Computed values

formula  space group  functional  N(E_F) [per eV per atom]
In5Pt3Y2  Cmc2_1, orthorhombic  r²SCAN  0.49
Cu2AgSbS4  I-42m, tetragonal  r²SCAN  0.003
ZnNi2Nb2  P4/mbm, tetragonal  r²SCAN  0.80
ScMgRhIn3  Pmma  r²SCAN  0.28